First-principles data

| formula | symmetry | case | method | remark | result |
|---|---|---|---|---|---|
| amorphous 4:2:3 indium-gallium-zinc oxide | - | Ga atom (bonded to 5 O; to 4 O without the defect; 3.52 Å from the defect) at an O vacancy holding two H (charge +2; as one H on metal and a hydroxyl; the missing O was bonded to 4 In; nearest metals In at 2.1 Å, In at 2.3 Å, In at 2.6 Å, In at 2.6 Å and In at 3.3 Å) | HSE06 on r2SCAN geometries | such values missed their lab check; a learned potential made the glass | ⁷¹Ga quadrupolar coupling constant C_Q -23.3 MHz |
| diamond cubic silicon | - | Vac_Si–Zn_Si complex, charge -1, spin 1/2, about Cs symmetry, nucleus: Si with 4 Si at 2.35 to 2.36 Å, 8.74 Å from the atom with the most spin, mean of 2 alike | PBEsol on HSE06 geometries | the isotropic part lacks core polarization | isotropic hyperfine constant a(²⁹Si) -5.86 MHz; silicon-29 dipolar hyperfine coupling constant (A∥ − A_iso)/2 -2.30 MHz |
| alpha-quartz silicon dioxide | - | H_i–Mg_Si complex, total magnetic moment 1 μB for q = 0 and 0 μB for q = -1 | DD-r2SCAN | - | configuration coordinate displacement ΔQ for the 0/-1 transition 3.79 amu^½ Å; largest atomic displacement between the 0 and -1 charge states 0.60 Å |
| amorphous InGaZnO4 (a-InGaZnO4) | - | O atom (bonded to 3 In, 1 Ga and 1 Zn; 2.48 Å from the defect) at an O vacancy holding one H (charge +1; as H on metal; the missing O was bonded to 1 In, 1 Ga and 2 Zn; nearest metals Ga at 2.0 Å, Zn at 2.2 Å, Zn at 2.4 Å, In at 3.0 Å and Ga at 3.1 Å) | LAK on r2SCAN geometries | such values missed their lab check; a learned potential made the glass | ¹⁷O NMR quadrupolar coupling parameter C_Q 2.20 MHz |
| Zn-site-doped ZnO (P63mc, [Cd]/([Cd]+[Zn]) = 2.78%, N_Cd = 1.2×10²¹ cm⁻³) | - | periodically doped with neutral impurities, r2SCAN cell parameters from before doping, excluding SOC | r²SCAN | not checked against measurements | conduction band velocity normalized to the undoped band's at the level one electron per dopant would reach (corrected for the dopant array's band folding) 0.99; unfolded conduction-band spectral weight at the Fermi level expected for one electron per dopant 99 %; Cd character of the conduction band at the Fermi level corresponding to one electron per dopant 3.1 %; host CB weight on the substitution site before doping (at EF for one electron per dopant) 1.2 % |
| monoclinic HfO2 | P21/c | Si on Hf's site next to Sn on Hf's site, charge +1, C1 symmetry | PBEsol at r2SCAN's lattice | - | interatomic distance d_Si–O from the defect Si, averaged over 4 adjacent O atoms 1.675 Å |
| gas-phase dissociation IrH(chd) → IrH + chd | - | chd: 1,3-cyclohexadiene | PBE0-D3(BJ)//ωB97X-D3(BJ) | not checked against measurements | bond dissociation energy (BDE) at 0 K 3.10 eV |
| gaseous Mo(CO)(NH3)⁻ | - | quartet, anion of: ammine(carbonyl)molybdenum | r2SCAN-D4//ωB97X-D3(BJ) | - | quartet-to-sextet electronic energy change 0.22 eV |
| 4H-silicon carbide | P63mc, no. 186 | Nb_Si, quasi-cubic Si site, spin moment 0 μB in charge state +1 and 1 μB in charge state 0 | HSE | - | configuration coordinate displacement ΔQ for the +1/0 transition 1.11 amu^½ Å; largest atomic displacement between the +1 and 0 charge states 0.09 Å |
| clean (110) surface of tungsten | - | reaction CoCp2 → C10H9Co* + H* (by C-H scission; CoCp2 = bis(cyclopentadienyl)cobalt), 1.13 nm² periodic slab model | r2SCAN+rVV10 | - | lower bound on the magnitude of the imaginary vibrational frequency at the transition state 601 1/cm; ZPE correction to ETS (reference: separated reactants) -0.17 eV |
| V_O defect in the interface region of a-SiO2 on a-InGaZnO4 | - | 1.3 Å deep in a-InGaZnO4, measured from interface 1 | TASK | one site in one model; one charge is only metastable; the glass itself may hold the carrier; a lower structure may be missing; the same calculation in HSE06 missed its lab check | thermodynamic transition level ε(+2/+1) relative to the valence band maximum of amorphous InGaZnO4 2.53 eV |
| the reaction CH2NCH* → CH2N* + CH* on Al-terminated θ-CuAl2(001) | - | - | rev-vdW-DF2 | not checked against measurements | ΔE_rxn (species adsorbed separately) -0.79 eV |